Simulation summary

With r2SCAN, we obtain for a Zn atom (bonded to 4 O; 3.38 Å from the defect) (the higher in shift of 2 such) at an O vacancy holding one H (charge +1; as H on metal; the missing O was bonded to 1 Ga and 2 Zn; nearest metals Ga at 1.8 Å, Zn at 1.9 Å, Zn at 2.4 Å, Zn at 3.3 Å and Zn at 3.4 Å) in a-GaZnO (Ga:Zn = 1:2) (remark: not checked against measurements; a learned potential made the glass; without the cell's charged background, about 0.2 eV higher per unit of positive charge; with the core hole its sign may differ) a ΔEB(Zn 1s, initial state) with respect to the pristine-film Zn average of 0.46 eV and a ΔEB(Zn 1s, initial state) with respect to the same site in the defect-free cell of 0.10 eV.